Calculated properties

## reaction Si(SiH$_3$)$_2$(OH)-SiH$_3$ + HF$_2$⁻ (Si-Si cleavage, aqueous, Si cluster model), 3 additional explicit waters, etchant concentration 1 mol/L, associative mechanism, alternative to the lowest-energy path located
DLPNO-CCSD(T)/CBS//B3LYP-D4 plus ωB97M-V/SMD solvation results
remark: this method missed its lab check
Gibbs free energy of activation ΔG‡ at 25 °C for the greatest climb from the reactants or any previously reached minimum: 84.5 kJ/mol

## gaseous LaHEt2, name: diethylhydridolanthanum
ωB97M-V//ωB97X-D3(BJ) results
C 2p character of the vertically ionized orbital: 64 %
La 5d character of the vertically ionized orbital: 18 %
H 1s character of the vertically ionized orbital: 9 %
rms radius of the orbital vacated by ionization without geometry relaxation: 1.6 Å

## gas-phase dissociative electron attachment e⁻ + InMe(OH2) → In(OH2) + CH3⁻
r2SCAN-D4//ωB97X-D3(BJ) results
remark: not checked against measurements
thermochemical threshold E$_{th}$(0 K): 2.25 eV

## amorphous InGaZnO4 of low density (4.75 g/cm³), O atom (bonded to 2 In and 1 Zn at 1.84 to 2.05 Å), defect-free, quenched sample 1
LAK on r2SCAN geometries results
remark: such values missed their lab check; a learned potential made the glass
C_Q(¹⁷O): 3.70 MHz

## gaseous Mo(iPr)Cl5, name: pentachloro(isopropyl)molybdenum
ωB97M-V without VV10//ωB97X-D3(BJ) results
remark: not checked against measurements
electronic contribution to the mean static polarizability: 24.7 Å^3

## wurtzite aluminum nitride, Pt interstitial
HSE06 hybrid DFT results
remark: a lower state may be missing; a further charge may be stable; this method missed its lab check
most positive thermodynamically stable charge state: 4 e
lowest stable charge state: -2 e

## CrB-type nickel monoboride, J ⟂ [100] within the (001) surface plane, single crystal, Fuchs-Sondheimer-type diffuse surfaces with p = 0
r2SCAN + a Boltzmann size-effect model results
remark: not checked against measurements; its bulk resistivity comes from a calculation that missed its lab check
295 K resistivity of a 5 nm-thick film: 27.2 μΩ-cm
295 K resistivity of a 10 nm-thick film: 18.0 μΩ-cm
295 K resistivity of a 20 nm-thick film: 13.4 μΩ-cm

## bilayer-stepped 4H-SiC(0001), otherwise H-saturated, reaction CH3* + H* → CH2* + H2(g) (elimination from an adsorbed fragment; the group's H leaves with the other site's H) at an atom of a step's edge and the lower terrace's nearest (C-CH3 and Si-H), cell cross-section 2.62 nm² parallel to the surface
HSE06-D3(BJ)//r2SCAN+rVV10 results
remark: not checked against measurements
barrier height: 3.49 eV
E$_b$,rev referenced to the adsorbed products: 1.41 eV

## reaction Rh(acac)(CO)2(g) + 3/4 chd(g) → Rh(s) + 5/4 C6H6(g) + 4 CO(g) + 11/4 H2(g), acac: acetylacetonate, chd: 1,3-cyclohexadiene
rev-vdW-DF2 results
remark: this method missed its lab check, putting depositions too far uphill
electronic reaction energy ΔE$_r$: 4.31 eV
ΔG$_{rxn}$ (200 °C, each gas at 1 bar): -0.52 eV
ΔG$_{rxn}$ (300 °C, each gas at 1 bar): -1.36 eV
ΔG$_{rxn}$ (400 °C, each gas at 1 bar): -2.20 eV

## a-In-Ga-O (cation ratio In:Ga = 2:1), O atom (bonded to 2 In and 1 Ga; 2.67 Å from the defect) at interstitial H (charge +1; as a hydroxyl; nearest metals Ga at 2.4 Å, In at 2.4 Å, Ga at 2.6 Å, Ga at 2.6 Å and In at 2.8 Å)
HSE06 on r2SCAN geometries results
remark: such values missed their lab check; a learned potential made the glass; includes a lasting rearrangement of the glass
C_Q(¹⁷O): 4.37 MHz

## a-Al$_2$O$_3$ (7.2 OH/nm²), reaction APTES → C9H22NO3Si* + H* (by N-H scission; APTES = (3-aminopropyl)triethoxysilane), cell footprint 1.11 nm²
ωB97M-V//r2SCAN+rVV10 results
remark: r2SCAN+rVV10 missed its lab check on barriers; crowded by its periodic images; one patch of a glass that a learned potential made; the slab has a lower form
E$_{TS}$ − E$_{IS}$, with the adsorbed state as initial state (IS): 1.61 eV
apparent barrier (transition state vs. separated reactants): -0.80 eV

## shorted MFM stack of TaN(110)/o-Hf$_{0.5}$Zr$_{0.5}$O$_2$(001) (Pca21)/TaN(110), cation-ordered monodomain film of 8 cation layers, rocksalt TaN electrodes strained to the film lattice, sharp interfaces, P relative to cubic fluorite
PBEsol with a finer k-mesh on r2SCAN+rVV10 geometries results
remark: the same calculation in r2SCAN+rVV10 missed its lab check; includes any change in the interface's bonding
switching-induced shift of the electron injection barrier (P away from minus toward the electrode): 0.61 eV